Computed values

[PBEsol+D3(BJ)] smithsonite (ZnCO3), V_{Zn}^0 center, 40 atoms/cell: total spin magnetic moment of the cell = 1.941 μB, highest spin moment of any atom = 0.113 μB
[r2SCAN+D3(BJ)-ATM] monoclinic Sr2MgB2S6 [No. 12], N_{S} center (3-fold site), site fraction 1/18: total spin magnetic moment of the cell = 1 μB, highest spin moment of any atom = 0.374 μB
[PBE+D3(BJ)] orthorhombic WMo3S8 [No. 25], Sc_{Mo} center (site 2 of 3), site fraction 1/6 (remark: doubtful: the moment doesn't fit the electron count, so bands are partly filled on this k-mesh): total spin magnetic moment of the cell = 1.157 μB, highest spin moment of any atom = 0.220 μB
[LDA] Mn2HfTiO6 [R3], Nb substituting for Hf, 1 in 4: total spin magnetic moment of the cell = 0.998 μB, highest spin moment of any atom = 3.952 μB
[HSEsol] ScAl5N6 [C2/m], S substituting for N (site 2 of 2), 1 in 18 (remark: doubtful): total spin magnetic moment of the cell = 0.250 μB, highest spin moment of any atom = 0.114 μB
[r²SCAN] B20 OsSi, Si_{Os}^0 center, 32 atoms/cell: total spin magnetic moment of the cell = 2 μB, highest spin moment of any atom = 0.183 μB
[r²SCAN] monoclinic GeSiN2O [No. 8], Ga_{Si} center, Ga doping level: 25% (remark: doubtful): total spin magnetic moment of the cell = 1 μB, highest spin moment of any atom = 0.258 μB
[PW91] ZnIn2S4, neutral Zn vacancy in a sheet, 28-atom cell (remark: doubtful: the moment doesn't fit the electron count, so bands are partly filled on this k-mesh): total spin magnetic moment of the cell = 2.124 μB, highest spin moment of any atom = 0.650 μB
[LDA] rhombohedral AlB6N7 [No. 146], C_{N} center (site 2 of 3), site fraction 1/28: total spin magnetic moment of the cell = 1 μB, highest spin moment of any atom = 0.315 μB
[PBEsol] tetragonal Mg2SnSiN4 [No. 82], V_{Mg}^0 center (site 2 of 2), 40 atoms/cell: total spin magnetic moment of the cell = 2 μB, highest spin moment of any atom = 0.241 μB
[r²SCAN] monoclinic SnSi3O8 [No. 5], V_{Si}^0 center (site 2 of 2), 24 atoms/cell: total spin magnetic moment of the cell = 4 μB, highest spin moment of any atom = 0.804 μB
[PBE+D3(BJ)] beta-Ge3N4 [P63/m], neutral H interstitial, 28-atom cell (remark: doubtful): total spin magnetic moment of the cell = 0.166 μB, highest spin moment of any atom = 0.006 μB
[LDA] trigonal MoVSeTe3 [No. 156], v_{V}^0 center, 24 atoms/cell (remark: doubtful): total spin magnetic moment of the cell = 0.000 μB
[PBEsol] cubic FePb2TaO6 [No. 225], Mg_{Fe} center, site fraction 1/4 (remark: doubtful: the moment doesn't fit the electron count, so bands are partly filled on this k-mesh): total spin magnetic moment of the cell = 7.353 μB, highest spin moment of any atom = 2.123 μB
[LDA] WO3 [Pm-3m], neutral O vacancy, 32-atom cell (remark: doubtful: the moment doesn't fit the electron count, so bands are partly filled on this k-mesh): total spin magnetic moment of the cell = 0.517 μB, highest spin moment of any atom = 0.097 μB
[PBE] monoclinic KCrP2S7 [No. 5], P_{S}^0 center (site 3 of 4), 33 atoms/cell: total spin magnetic moment of the cell = 8 μB, highest spin moment of any atom = 2.601 μB